GGA-PBEsol gives the neutral Ir vacancy (V_{Ir}) in FeIrTi2 (space group Fm-3m, #225) (supercell of 32 atoms) a D(E) averaged from about 0.4 eV below to about 0.4 eV above EF of 0.736 states/eV per atom, a spin polarization around the Fermi energy of 32.57 %, a net μ_spin per cell of 3.188 μ_B and a maximum site-projected spin moment of 1.146 μ_B. DFT-LDA gives Sb substituting for Co in Co (space group Fm-3m) (1 in 27) a D(E) averaged from about 0.4 eV below to about 0.4 eV above EF of 1.276 states/eV per atom, a spin polarization around the Fermi energy of -52.77 %, a net μ_spin per cell of 39.37 μ_B and a maximum site-projected spin moment of 1.627 μ_B.